| formula | symmetry | case | method | remark | highest-frequency Γ mode without LO–TO splitting [cm^-1] |
|---|---|---|---|---|---|
| TaPd | P4/mmm | - | HSE12s | without LO-TO splitting | 179 |
| manganese hexafluorozirconate | R-3 | - | DFT (PBEsol) | without LO-TO splitting | 630 |
| Cr5Ni | Cmmm | - | MEAM (force field) | without LO-TO splitting | 281 |
| B2 AgZn | - | - | MACE-MPA-0 (machine-learned potential) | without LO-TO splitting | 141 |
| LiTaSe3 | R3c | - | MACE-MPA-0 (machine-learned potential) | without LO-TO splitting | 270 |
| HfZrSi2 | P4/mmm | +2% uniaxial strain along [100] | r2SCAN meta-GGA | without LO-TO splitting | 358 |
| Ag3BrI2 | Imm2 | - | GFN1-xTB (tight binding) | without LO-TO splitting | 152 |
| Cs2AlGaS4 | C2 | - | DFT (PBEsol) | without LO-TO splitting | 473 |
| Li7Cu | Fm-3m | - | SevenNet-0 (machine-learned potential) | without LO-TO splitting | 311 |
| Nb6NiAg | Pm-3 | - | SevenNet-l3i5 (machine-learned potential) | without LO-TO splitting | 252 |
| Au2Bi2O2SSe | P4mm | - | rev-vdW-DF2 | without LO-TO splitting | 405 |
| SrLi2SiTe4 | I222 | - | PET-MAD-S 1.6 (machine-learned potential) | without LO-TO splitting | 362 |